DFT results

compound; symmetry; method; result
La6Ge2SbTe3; C2/m; r²SCAN+rVV10; elastic constant (C46) -8.7 GPa
Y2MgRu2; Immm; r²SCAN; largest spin moment within a sphere 0.42 μB